Task: estimate the r2SCAN shifted to the HSE06 gap result for rubidium hydrogen selenate (#19).
Answer: threshold energy for direct absorption of 1 per micrometer 6.50 eV, calculated E$_{onset}$ − E$_g$ 0.50 eV, threshold energy for direct absorption of 10 per micrometer 7.10 eV, direct contribution to the absorption coefficient at 589 nm 0.00 per μm and ideal solar conversion efficiency of a 0.5 micron thick PV cell without phonon-assisted absorption 0.0 %

Q: What does r2SCAN shifted to the HSE06 gap + SOC give for Pb2InTaO6 (C2/m)?
A: The threshold energy for direct absorption of 1 per micrometer is 3.22 eV, the calculated E$_{onset}$ − E$_g$ is 0.18 eV, the threshold energy for direct absorption of 10 per micrometer is 4.04 eV, the direct contribution to the absorption coefficient at 589 nm is 0.00 per μm and the ideal solar conversion efficiency of a 0.5 micron thick PV cell without phonon-assisted absorption is 2.5 %.

Q: What does r2SCAN+U shifted to the HSE06 gap give for GdYFe$_2$O$_6$ (#26)?
A: The threshold energy for direct absorption of 1 per micrometer is 3.73 eV, the calculated E$_{onset}$ − E$_g$ is 0.08 eV, the threshold energy for direct absorption of 10 per micrometer is 3.94 eV, the direct contribution to the absorption coefficient at 589 nm is 0.00 per μm and the ideal solar conversion efficiency of a 0.5 micron thick PV cell without phonon-assisted absorption is 0.5 %.

Task: estimate the r2SCAN+rVV10 shifted to the HSE06 gap result for KAcZnS3 (P21/m).
Answer: threshold energy for direct absorption of 1 per micrometer 3.77 eV, calculated E$_{onset}$ − E$_g$ 0.17 eV, threshold energy for direct absorption of 10 per micrometer 4.34 eV, direct contribution to the absorption coefficient at 589 nm 0.00 per μm and ideal solar conversion efficiency of a 0.5 micron thick PV cell without phonon-assisted absorption 0.4 %

Task: estimate the r2SCAN shifted to the HSE06 gap result for Cs3Na(CO3)2 (P-3m1).
Answer: threshold energy for direct absorption of 1 per micrometer 6.40 eV, calculated E$_{onset}$ − E$_g$ 1.26 eV, threshold energy for direct absorption of 10 per micrometer 7.63 eV, direct contribution to the absorption coefficient at 589 nm 0.00 per μm and ideal solar conversion efficiency of a 0.5 micron thick PV cell without phonon-assisted absorption 0.0 %

Task: estimate the r2SCAN shifted to the HSE06 gap result for K3NaRe2O9 (P63/mmc).
Answer: threshold energy for direct absorption of 1 per micrometer 3.95 eV, calculated E$_{onset}$ − E$_g$ 0.51 eV, threshold energy for direct absorption of 10 per micrometer 4.26 eV, direct contribution to the absorption coefficient at 589 nm 0.00 per μm and ideal solar conversion efficiency of a 0.5 micron thick PV cell without phonon-assisted absorption 0.3 %

Task: estimate the r2SCAN+U shifted to the HSE06 gap result for Cs2MnP4O12 (P21/c).
Answer: threshold energy for direct absorption of 1 per micrometer 6.79 eV, calculated E$_{onset}$ − E$_g$ 1.08 eV, threshold energy for direct absorption of 10 per micrometer 8.39 eV, direct contribution to the absorption coefficient at 589 nm 0.00 per μm and ideal solar conversion efficiency of a 0.5 micron thick PV cell without phonon-assisted absorption 0.0 %

Task: estimate the r2SCAN shifted to the HSE06 gap result for LaTc$_3$O$_{12}$ (#161).
Answer: threshold energy for direct absorption of 1 per micrometer 4.89 eV, calculated E$_{onset}$ − E$_g$ 0.00 eV, threshold energy for direct absorption of 10 per micrometer 4.94 eV, direct contribution to the absorption coefficient at 589 nm 0.00 per μm and ideal solar conversion efficiency of a 0.5 micron thick PV cell without phonon-assisted absorption 0.0 %

Q: What does r2SCAN+rVV10 shifted to the HSE06 gap give for NpF5 (I4/m)?
A: The threshold energy for direct absorption of 1 per micrometer is 4.93 eV, the calculated E$_{onset}$ − E$_g$ is 1.18 eV, the threshold energy for direct absorption of 10 per micrometer is 5.62 eV, the direct contribution to the absorption coefficient at 589 nm is 0.00 per μm and the ideal solar conversion efficiency of a 0.5 micron thick PV cell without phonon-assisted absorption is 0.1 %.

Task: estimate the r2SCAN shifted to the HSE06 gap result for sodium yttrium orthosilicate (#62).
Answer: threshold energy for direct absorption of 1 per micrometer 6.74 eV, calculated E$_{onset}$ − E$_g$ 0.67 eV, threshold energy for direct absorption of 10 per micrometer 7.48 eV, direct contribution to the absorption coefficient at 589 nm 0.00 per μm and ideal solar conversion efficiency of a 0.5 micron thick PV cell without phonon-assisted absorption 0.0 %

Q: What does r2SCAN+U+rVV10 shifted to the HSE06 gap give for CsNaMnBr$_4$ (#11)?
A: The threshold energy for direct absorption of 1 per micrometer is 4.93 eV, the calculated E$_{onset}$ − E$_g$ is 0.19 eV, the threshold energy for direct absorption of 10 per micrometer is 5.56 eV, the direct contribution to the absorption coefficient at 589 nm is 0.00 per μm and the ideal solar conversion efficiency of a 0.5 micron thick PV cell without phonon-assisted absorption is 0.0 %.

Q: What does r2SCAN+U shifted to the HSE06 gap give for Cs$_2$VOF$_4$·H$_2$O (#15)?
A: The threshold energy for direct absorption of 1 per micrometer is 6.84 eV, the calculated E$_{onset}$ − E$_g$ is 2.65 eV, the threshold energy for direct absorption of 10 per micrometer is 6.89 eV, the direct contribution to the absorption coefficient at 589 nm is 0.00 per μm and the ideal solar conversion efficiency of a 0.5 micron thick PV cell without phonon-assisted absorption is 0.0 %.

Q: What does r2SCAN shifted to the HSE06 gap give for Ba$_2$P$_2$TeO$_9$ (#2)?
A: The threshold energy for direct absorption of 1 per micrometer is 5.31 eV, the calculated E$_{onset}$ − E$_g$ is 0.15 eV, the threshold energy for direct absorption of 10 per micrometer is 5.91 eV, the direct contribution to the absorption coefficient at 589 nm is 0.00 per μm and the ideal solar conversion efficiency of a 0.5 micron thick PV cell without phonon-assisted absorption is 0.0 %.

Q: What does r2SCAN shifted to the HSE06 gap give for YSbO$_4$ (#14)?
A: The threshold energy for direct absorption of 1 per micrometer is 4.54 eV, the calculated E$_{onset}$ − E$_g$ is 0.18 eV, the threshold energy for direct absorption of 10 per micrometer is 5.44 eV, the direct contribution to the absorption coefficient at 589 nm is 0.00 per μm and the ideal solar conversion efficiency of a 0.5 micron thick PV cell without phonon-assisted absorption is 0.0 %.

Q: What does r2SCAN+U shifted to the HSE06 gap give for CoFeF$_4$ (#14)?
A: The threshold energy for direct absorption of 1 per micrometer is 4.72 eV, the calculated E$_{onset}$ − E$_g$ is 1.03 eV, the threshold energy for direct absorption of 10 per micrometer is 6.54 eV, the direct contribution to the absorption coefficient at 589 nm is 0.00 per μm and the ideal solar conversion efficiency of a 0.5 micron thick PV cell without phonon-assisted absorption is 0.0 %.

Q: What does r2SCAN+rVV10 shifted to the HSE06 gap give for BaGd$_2$Cl$_8$ (#12)?
A: The threshold energy for direct absorption of 1 per micrometer is 5.23 eV, the calculated E$_{onset}$ − E$_g$ is 0.11 eV, the threshold energy for direct absorption of 10 per micrometer is 6.83 eV, the direct contribution to the absorption coefficient at 589 nm is 0.00 per μm and the ideal solar conversion efficiency of a 0.5 micron thick PV cell without phonon-assisted absorption is 0.0 %.